stannite Ag<sub>2</sub>CoSnS<sub>4</sub>
functional: PBEsol
remark: not the ground state
density of states N(E) averaged over approximately E<sub>F</sub> ± 0.2 eV: 0.460 states/eV per atom
electron spin polarization in an energy window around E<sub>F</sub>: -58.68 %
largest atomic spin magnetic moment: 1.951 μ_B

Sc<sub>3</sub>Sn (space group P6<sub>3</sub>/mmc)
functional: PBEsol+SOC
density of states N(E) averaged over approximately E<sub>F</sub> ± 0.2 eV: 1.816 states/eV per atom

ScIn<sub>2</sub>Te<sub>2</sub>S<sub>2</sub> (space group Cm)
functional: r2SCAN+SOC
density of states N(E) averaged over approximately E<sub>F</sub> ± 0.2 eV: 0.350 states/eV per atom

ScTiIr<sub>2</sub> (space group Cmmm)
functional: r2SCAN+SOC
density of states N(E) averaged over approximately E<sub>F</sub> ± 0.2 eV: 0.554 states/eV per atom
Fermi-surface average of v<sub>F</sub>: 4.525 10⁵ m/s

Ti<sub>4</sub>InSiN<sub>2</sub> (space group P-6m2)
functional: HSE12s+SOC
density of states N(E) averaged over approximately E<sub>F</sub> ± 0.2 eV: 0.398 states/eV per atom

CaLaIn<sub>4</sub> (space group Imm2)
functional: vdW-DF-C09
density of states N(E) averaged over approximately E<sub>F</sub> ± 0.2 eV: 0.541 states/eV per atom

TaCuZn<sub>2</sub> (space group P4/mmm)
functional: LDA
density of states N(E) averaged over approximately E<sub>F</sub> ± 0.2 eV: 0.362 states/eV per atom
Fermi-surface average of v<sub>F</sub>: 6.921 10⁵ m/s

L12 trinickel silicide, +2% uniaxial strain along [110], other dimensions held
functional: HSE03
density of states N(E) averaged over approximately E<sub>F</sub> ± 0.2 eV: 0.402 states/eV per atom
Fermi-surface average of v<sub>F</sub>: 1.888 10⁵ m/s
strain energy per atom: 4.800 meV/atom
tension-positive uniaxial stress: 7.124 GPa

LaYGaZn (space group F-43m), on the lattice of LaYGaAl
functional: PBEsol+SOC
density of states N(E) averaged over approximately E<sub>F</sub> ± 0.2 eV: 0.901 states/eV per atom
Fermi-surface average of v<sub>F</sub>: 2.627 10⁵ m/s

LaMgZn2Al2 (space group P-3m1)
functional: MS2
density of states N(E) averaged over approximately E<sub>F</sub> ± 0.2 eV: 0.449 states/eV per atom

Ca<sub>2</sub>Pd<sub>3</sub>Si (space group R-3m), +2% biaxial strain in the (11-20) plane
functional: optPBE-vdW
density of states N(E) averaged over approximately E<sub>F</sub> ± 0.2 eV: 0.328 states/eV per atom
strain energy per atom: 8.078 meV/atom
⟨σ<sub>∥</sub>⟩ (tension positive): 3.338 GPa

HfTiRh<sub>6</sub> (space group P4/mmm)
functional: BLYP
density of states N(E) averaged over approximately E<sub>F</sub> ± 0.2 eV: 0.996 states/eV per atom